Simulation summary

Crystal	Symmetry	Case	Theory	ΔE<sub>f</sub> [eV]
monoclinic Hg<sub>3</sub>Tl<sub>2</sub>Se<sub>4</sub>	C2/c, #15	neutral Hg on the Tl site, 36-atom supercell, elemental reference states	PET-OMAD-S (machine-learned potential)	1.00